First-principles data

## rhombohedral GeSi3Te4 [R3m]
r2SCAN+rVV10 results
modulus of rigidity (G): 35 GPa
modulus of elasticity: 82 GPa

## rhombohedral BiLuSe2 [R-3m]
r2SCAN+rVV10 results
calculated band gap Eg: 0.00 eV

## Sr7Pb3N2 [Cmmm], temperature: 300
Boltzmann equation in PET-MAD, on a structure that the potential relaxed and DFT didn't results
remark: without scattering by electrons; metallic, and in good metals electrons carry most of the heat; the lattice part leaves out scattering by electrons, so may be too high
κ_lat along the b axis at room temperature from the phonon Boltzmann equation with a machine-learned potential: 0.84 W/(m·K)
phonon thermal conductivity along the c axis at room temperature from the BTE with an ML potential: 1.73 W/(m·K)

## SrAg2GeSe4 [I222]
mBJ results
calculated Eg^dir − Eg (mBJ): 0.00 eV

## LaAuO2 [R-3m]
HSE06 results
volume: 19.3 Å³/atom

## trigonal HfScN [P3m1]
PBEsol results
ρ_calc: 8.54 g/cm^3
E_hull (compound itself excluded from the hull): 82 meV atom⁻¹
N(EF): 0.67 per eV per atom

## orthorhombic YTe5 [Cmcm], (041) surface plane
r2SCAN+D4 results
surface energy: 0.17 J/m^2

## La3B2N3 [P2/m]
r2SCAN results
ρ_calc: 6.31 g/cm^3
E_hull (compound itself excluded from the hull): 30 meV atom⁻¹
cohesive energy per atom: 6.14 eV atom⁻¹
N(EF): 0.20 per eV per atom